Simulation summary

HSE12s run on CoNi2Al2, (10-11) surface slab, about 9 Å thick (on the ordered crystal's own axes), with In for the outermost Al (remark: doubtful) finished: work function φ = 3.82 eV
BEEF-vdW run on Zr4NiAg (P4/mcc), (101) surface, 4.1 Å film finished: work function φ = 3.73 eV
HISS run on Pd2Sn3 (P63/mmc, No. 194), (0001) facet, 6.5 Å film (remark: doubtful) finished: work function φ = 3.92 eV
DFT-r2SCAN run on MgLa2RhO6 (P21/c), (010) surface, 11.2 Å film finished: work function φ = 5.11 eV